Simulation summary

| Compound | Symmetry | Case | Method | Remark | Result |
|---|---|---|---|---|---|
| AuFeF<sub>6</sub> | R-3, rhombohedral | +0.8% biaxial strain in the (10-10) plane | r2SCAN+rVV10 | - | largest on-site spin moment 4.004 μ_B; E<sub>strained</sub> − E<sub>unstrained</sub> 0.359 meV per atom; average in-plane stress (σ<sub>xx</sub> + σ<sub>yy</sub>)/2 (tensile > 0) 0.539 GPa |
| Mn5S2Te3 | R3m | on the lattice of Zn5S2Te3 | HSEsol | - | largest on-site spin moment 4.575 μ_B |
| VNb | Fd-3m | on the lattice of TaNb | AM05 | doubtful | largest on-site spin moment 0.314 μ_B |
| CuGdO<sub>2</sub> | R-3m, rhombohedral | - | HSE06 | - | largest on-site spin moment 6.936 μ_B |